DFT results

- triclinic As2Cu3O8 in P-1: MACE-MPA-0 (machine-learned potential) (remark: not the ground state; without LO-TO splitting) highest Γ-point phonon frequency 782 cm-1
- tetragonal AgGe2Zr in P4/nmm: SevenNet-l3i5 (machine-learned potential) (remark: without LO-TO splitting) highest Γ-point phonon frequency 211 cm-1
- cubic In2Ni in Fm-3m: SevenNet-0 (machine-learned potential) (remark: without LO-TO splitting) highest Γ-point phonon frequency 134 cm-1
- triclinic Ag2AlAsS4 in P1, under biaxial strain of +1.6% in the (001) plane: PET-MAD-S 1.6 (machine-learned potential) (remark: without LO-TO splitting) highest Γ-point phonon frequency 496 cm-1